Simulation summary

[HSE06] beta-silicon nitride, interstitial H atom next to an interstitial H atom, charge -1, spin 1/2, about Cs symmetry, nucleus: N with 3 Si at 1.70 to 1.74 Å, 1.74 Å from the atom with the most spin (remark: this charge is never the stable one): ¹⁴N principal hyperfine coupling constant (smallest in magnitude) = 60.6 MHz, ¹⁴N A-tensor eigenvalue of intermediate magnitude = 61.0 MHz, principal ¹⁴N hyperfine coupling constant of largest magnitude = 70.0 MHz, core-polarization contribution to the ¹⁴N isotropic hyperfine coupling constant = -1.64 MHz
[HSE06] wurtzite aluminum nitride, N-on-Al antisite defect, charge +3, spin 1/2, about Cs symmetry, nucleus: N with 3 Al at 1.88 to 1.91 Å, with the most spin: ¹⁴N principal hyperfine coupling constant (smallest in magnitude) = -13.8 MHz, ¹⁴N A-tensor eigenvalue of intermediate magnitude = -13.9 MHz, principal ¹⁴N hyperfine coupling constant of largest magnitude = 99.6 MHz, core-polarization contribution to the ¹⁴N isotropic hyperfine coupling constant = -37.4 MHz